Calculated properties

Compound & System & Functional & Remark & Stable charge state at the Si VBM [e] & Stable defect charge at the n-type limit of the Si gap (E$_{F}$ = E$_{CBM}$) [e] \\
\hline
O_i in the interfacial region of HfSiO$_{4}$ on Si(001) & 0.8 Å into the amorphous HfSiO4 from interface 2, the lower (001) face of Si against HfSiO4, bonded to 2 Hf at charge 0, bonded to 1 Hf + 1 Si at charge -2 & HISS & one site in one model; shallow levels aren't counted; includes a wider rearrangement of the stack; the defect moves or rebonds away from this site; its depth differs with its charge & 0.00 & -2 \\